Formula & Symmetry & Theory & Remark & ΔHf [eV/atom] & measured \\
\hline
B1 silicon carbide & - & GGA-PBEsol & - & 0.39 & SiC (β, cubic, F-43m): formation enthalpy = -65.3 kJ/mol (298 K) \\
SrBaZr2O6 & Pmm2 & GGA-PBEsol & - & -3.37 & - \\
Li2AgBi & Cmcm & r²SCAN & - & -0.37 & - \\
Ag2TiWO6 & R3 & GGA-PBE & - & -1.74 & - \\
Ir2PtNiSi4 & Pm & PW91 & doubtful: it includes the strain energy of another functional's geometry & -0.61 & - \\
Mg2Hg4S5Se & P3m1 & GGA-PBE & doubtful & -0.53 & - \\
Zn2BVAs4 & I-4 & GGA-PBEsol & - & 0.09 & - \\
TiMoS4 & P-6m2 & DFT-LDA & doubtful: it includes the strain energy of another functional's geometry & -1.18 & - \\
AuIn & Fm-3m & GGA-PBE & - & -0.18 & AuIn (phase not stated): formation enthalpy = -10.8 kcal/mol (298.15 K) \\
Hf2Nb & P-3m1 & GGA-PBEsol & doubtful: it includes the strain energy of another functional's geometry & 0.17 & - \\
Sn2BiTaO6 & R-3 & DFT-LDA & - & -2.07 & - \\
RhCuAl4 & P4/mmm & GGA-PBEsol & - & -0.35 & - \\
In2Al2GaAs5 & C2 & SCAN & doubtful: it includes the strain energy of another functional's geometry & -0.45 & - \\
ordered Sc0.5In0.5N & P4/mmm & GGA-PBE & - & -0.73 & - \\
CoCu3Al8 & C2 & optB88-vdW & doubtful: it includes the strain energy of another functional's geometry & -0.25 & - \\
LiCuIn2Se4 & I-4 & GGA-PBE & doubtful: it includes the strain energy of another functional's geometry & -0.64 & - \\